First-principles data

## tetragonal La2Pd3CuGa4 (No. 115)
r2SCAN meta-GGA results
electrons per atom (filled shells, La 5d): 2.0
band centre from the Fermi level (filled shells, La 5d): -2.42 eV
electrons per atom (filled shells, La 4f): 0.2
band centre from the Fermi level (filled shells, La 4f): -1.79 eV
electrons per atom (filled shells, Pd 4d): 9.2
band centre from the Fermi level (filled shells, Pd 4d): -3.49 eV

## LiGaCl4 (P21/c)
r2SCAN meta-GGA results
volume: 24.7 Å³/atom

## orthorhombic BaBeTh2N4 (No. 63)
HSE06 hybrid DFT results
calculated band gap: 1.81 eV

## tetragonal V4Ga2N (No. 141)
r2SCAN meta-GGA results
electrons per atom (filled shells, N 2p): 4.1
band centre from the Fermi level (filled shells, N 2p): -6.15 eV